cubic InP in F-43m, substitutional Si impurity at the P site (Si_P) by HSE -> closest silicon–indium distance, charge state 0 2.53 angstrom, Si dopant offset from the lattice site at q = 0 0.03 angstrom